Simulation summary

## La occupying one Hf site in a monoclinic HfO2(010) stack with Mo(110) top and bottom electrodes and extra O at an areal density of 5.6 nm⁻², in the m-HfO2 dielectric, 10.6 Å from the terminating plane of the electrode at interface 2, first shell of 7 O, density per area 9.4×10¹³ cm⁻²
LAK results
remark: one site in one model; not checked against measurements
energy to form the defect with electrons exchanged at the electrode Fermi level and atoms with dhcp lanthanum and hcp hafnium: 1.66 eV

## oxygen interstitial in an molybdenum(110)/amorphous Al2O3/molybdenum(110) stack, interface 1, 2.1 Å from the electrode's surface plane, 8.9×10¹³ /cm²
LAK results
remark: one site in one model; not checked against measurements
defect formation energy for electrons exchanged with the electrode Fermi level, with respect to O2 molecules: -4.39 eV